PBE predicts that the ordered Zr0.25Ti0.75N (010) surface (C2/m) (6.1 Å thick layer) has a work function of 3.1 eV.

PBE gives Zr2IrAuSn2 (R3m) (remark: doubtful) a hole mass (harmonic mean over directions) of 0.514 m_e.

PBE gives the rhombohedral indium sesquioxide (0001) surface (7.4 Å thick layer) an ionization potential of 6.6 eV. Measurements on In2O3 (Ia-3) find an ionisation energy of 8.15 eV.

PBE predicts that neutral V_O (next to 1 Ge) in Hf2GeSiO8 (I-4) (periodic cell with 24 atoms) has a largest shift of a host atom of 0.341 Å.